{"formula": "monoclinic V3SBr6Cl", "sg": "Cm", "xc": "r²SCAN+U+rVV10", "S magnetic moment [μ_B]": -0.09}
{"formula": "tetragonal HfMnGe", "sg": "P4/nmm", "xc": "DFT (r2SCAN)", "mean atomic volume [Å3/atom]": 16.8}
{"formula": "hexagonal ordered Mg2PdIn0.5Ga0.5", "sg": "P-6m2", "xc": "DFT (r2SCAN)", "R(450 nm) [%]": 51, "R(550 nm) [%]": 58, "R(633 nm) [%]": 61, "R(650 nm) [%]": 61}
{"formula": "tetragonal TiTaFe2", "sg": "P4/mmm", "xc": "DFT (r2SCAN)", "interband ε2 at 0.5 eV": 21, "interband ε2 at 0.75 eV": 19, "interband ε2 at 1 eV": 21, "interband ε2 at 1.25 eV": 25, "interband ε2 at 1.5 eV": 27, "interband ε2 at 2 eV": 24}
{"formula": "monoclinic NpPuBr5", "sg": "P2_1/m", "xc": "r²SCAN+rVV10", "E_form [eV per atom]": -1.90}
{"formula": "trigonal PdRu2O6", "sg": "P321", "xc": "DFT (r2SCAN)", "mean atomic volume [Å3/atom]": 10.4}
{"formula": "trigonal Mn2RhO6", "sg": "P-31m", "xc": "hybrid DFT (HSE06)", "calculated Eg^dir [eV]": 1.41}
{"formula": "trigonal HgGaSeCl", "sg": "P3m1", "xc": "r²SCAN with spin–orbit coupling", "energy separation of the spin-split valence bands [meV]": 3, "conduction-band spin splitting Δc [meV]": 4, "linear spin-splitting coefficient of the conduction band [eV Å]": 0.33}
{"formula": "hexagonal LaSc5Al3", "sg": "P6_3/mcm", "xc": "DFT (r2SCAN)", "shortest Sc–Al distance [Å]": 2.77, "closest La–La contact distance [Å]": 3.13, "closest Sc–Sc contact distance [Å]": 3.13}
{"formula": "Ac3US7", "sg": "Cmcm", "xc": "r²SCAN+rVV10", "shortest U–S distance [Å]": 2.60, "shortest Ac–S distance [Å]": 2.89}
{"formula": "monoclinic Sr2Ga2Al", "sg": "C2/m", "xc": "DFT (r2SCAN)", "shear elastic modulus [GPa]": 27.1, "modulus of elasticity in tension [GPa]": 66.0, "Poisson ratio": 0.22, "theoretical density [g/cc]": 4.00, "modulus of hydrostatic compression [GPa]": 38.0, "elastic anisotropy (universal index)": 0.41}
{"formula": "Ti5Zn6In", "sg": "Immm", "xc": "DFT (r2SCAN)", "DOS(EF) [per eV per atom]": 0.40}
{"formula": "monoclinic La2Pd2Cu", "sg": "C2/m", "xc": "DFT (r2SCAN)", "R(450 nm) [%]": 45, "R(550 nm) [%]": 46, "R(633 nm) [%]": 50, "R(650 nm) [%]": 52}
{"formula": "tetragonal NaPbInF6", "sg": "P4_2nm", "xc": "DFT (r2SCAN)", "electron density-of-states effective mass [mₑ]": 3.8, "electron effective density of states (Nc) at 300 K [per cm³]": 1.9e+20, "energy separation between the two lowest conduction bands [eV]": 0.00, "effective mass (holes) [mₑ]": 3.0, "density of states effective mass of holes [mₑ]": 15, "effective density of states for holes at T = 300 K [per cm³]": 1.5e+21}
{"formula": "Ti6RuZn5", "sg": "Cmmm", "xc": "DFT (r2SCAN)", "localized surface plasmon resonance quality factor −ε1/ε2 at 633 nm": 0.03, "solar energy absorption of an opaque layer [%]": 43, "visible light transmittance of a 10 nm film [%]": 21, "width of the hyperbolic frequency range [eV]": 0.00, "mean imaginary dielectric constant ε₂ due to interband transitions at wavelengths of 800 to 2500 nm": 39}
{"formula": "tetragonal TaV5Mo4", "sg": "P4/mmm", "xc": "DFT (r2SCAN)", "small-sphere absorption in water over the 400–700 nm range [μm²/μm³]": 10, "small-sphere absorption in water over the 700–1350 nm range [μm²/μm³]": 4.2}